Compound; Symmetry; Theory; Remark; ΔH_mix relative to Sc3InN (Pm-3m) and Y3InN (Pm-3m) [meV atom⁻¹]
Y2ScInN; P4/mmm, No. 123; vdW-DF3-opt2; doubtful: it includes the strain energy of another functional's geometry; 20.44